DFT results

SOGGA gives a (100) film of Ca-Zn-Al compound CaZn₂Al₂ (~8 Å thick, outermost Al replaced by Ge) (remark: doubtful) a density of states within about 0.2 eV of the Fermi level of 0.335 states/eV per atom.
DFT-PBEsol predicts that the Mg-Rh-Cu compound Mg₄Rh₃Cu (I4/mmm) has a density of states within about 0.2 eV of the Fermi level of 0.348 states/eV per atom, a shear modulus (Hill average) of 57.08 GPa, a Young's modulus (Hill average) of 146.8 GPa, an elastic constant C11 of 206.3 GPa, an elastic constant C12 of 46.16 GPa and an elastic constant C13 of 90.51 GPa.
DFT-HSE06 gives the (110) face of Y₅PdTe₄ (yttrium palladium telluride) (I4/m) (slab thickness = 13.4 Å) a density of states within about 0.2 eV of the Fermi level of 0.563 states/eV per atom.
DFT-r2SCAN predicts that a (101) film of Ta-W-Zn compound Ta₅W₄Zn (thickness ≈ 13 Å, indexed as {510} in the underlying cubic cell) has a density of states within about 0.2 eV of the Fermi level of 0.620 states/eV per atom.
r2SCAN+rVV10 predicts that the (101̄0) face of MnNiSe₂ (manganese nickel selenide) (P3̄m1) (slab thickness = 6.3 Å) has a density of states within about 0.2 eV of the Fermi level of 0.556 states/eV per atom, a spin polarisation near the Fermi level of 23.07 % and a largest spin moment on one atom of 4.376 μB.
SOGGA predicts that a (100) film of ordered Hf₀.₈Ti₀.₂C (≈7-Å-thick layer, film plane {310} in the underlying cubic frame, outermost C exchanged for Ge) has a density of states within about 0.2 eV of the Fermi level of 0.386 states/eV per atom.
DFT-r2SCAN gives the Nb-Al compound Nb₅Al (Cmmm) a density of states within about 0.2 eV of the Fermi level of 0.854 states/eV per atom.
DFT-HSE06 gives the (100) face of Pt-Ag-Ga compound Pt₂AgGa₂ (P4/mbm) (slab thickness = 7.4 Å) a density of states within about 0.2 eV of the Fermi level of 0.280 states/eV per atom.
DFT-r2SCAN gives the V-Mo-Cr compound V₂MoCr (P4/mmm) a density of states within about 0.2 eV of the Fermi level of 0.822 states/eV per atom and a mean Fermi velocity of 4.931 10⁵ m/s.
DFT-r2SCAN predicts that the (100) face of NdRu₂Ge₂ (neodymium ruthenium germanide) (I4/mmm) (slab thickness = 6.3 Å) has a density of states within about 0.2 eV of the Fermi level of 0.668 states/eV per atom.
DFT-r2SCAN predicts that the (100) surface of Sr2Sb2Te (I4/mmm) (6.4 Å film) (remark: doubtful) has a density of states within about 0.2 eV of the Fermi level of 0.486 states/eV per atom.
DFT-HSE06 predicts that the (001) face of Sr-Ir-In compound SrIrIn₂ (Cmcm) (slab thickness = 16.1 Å) has a density of states within about 0.2 eV of the Fermi level of 0.407 states/eV per atom.